DFT results

crystal & space group & case & method & lattice constant c [Å] & mean distance from the doped site to its 13 nearest neighbours [Å] & change in volume per atom [%] \\
\hline
tetragonal RuPd2NiGe2 & P-4m2 & Fe_Pd center, 1 in 8 & DFT-PBEsol & 6.335 & 2.871 & -0.423 \\